Calculated properties

1. CaLu2HfO6 (Pc): r2SCAN meta-GGA density 8.56 g/cm3, energy above the convex hull of competing phases 46 meV/atom, cohesive energy of the solid 7.13 eV/atom